adsorbate-free β-Ga2O3(010), etch step Cl2(g) → Cl (on 1 O) + Cl (on 2 Ga), with the surface's O-Ga formed (Cl2 breaking its Cl-Cl bond), computational cell spanning 1.37 nm² in the surface plane; r²SCAN+rVV10 (remark: the surface is metastable, as it has a lower form); TS bond distance of the Cl–Cl bond cleaved in the reaction 2.24 Å